Calculated properties

When BiSbSe4 in P-1, no. 2 is calculated with r²SCAN+D3(BJ), the alloy formation enthalpy from the C2/m parent compounds SbSe2 and BiSe2 is 0.689 meV atom⁻¹.